1. Mo5GeSi4 in P4/mmm: HSE06 theoretical bandgap 0.0 eV
2. HgAu2ZnGa in P3m1: RPA@r²SCAN (remark: doubtful: it includes the strain energy of another functional's geometry) heat of formation -0.1 eV/atom
3. CsPN2 in Fd-3m: N12-SX theoretical bandgap 4.7 eV
4. Ba4HfSnO8 in Cmmm: PBEsol heat of formation -2.9 eV/atom
5. Mo6CuAg in Pm-3: optB86b-vdW (remark: doubtful: it includes the strain energy of another functional's geometry) heat of formation 0.3 eV/atom
6. HfZrMoAu in F-43m: BEEF-vdW near-Fermi-level density of states (DOS, window half-width ≈ 0.2 eV) 0.783 states/eV per atom, ⟨vF⟩ 4.207 10⁵ m/s, VRH shear modulus G 51.89 GPa, Young's modulus (Voigt–Reuss–Hill average) 139.5 GPa, elastic stiffness constant C11 197.8 GPa, elastic stiffness constant C12 125.4 GPa
7. LaAg4In in Cmmm: PBEsol+D3(BJ) (remark: doubtful: it includes the strain energy of another functional's geometry) heat of formation -0.2 eV/atom
8. CaMg2Cu4 in I4/mmm: LDA heat of formation -0.1 eV/atom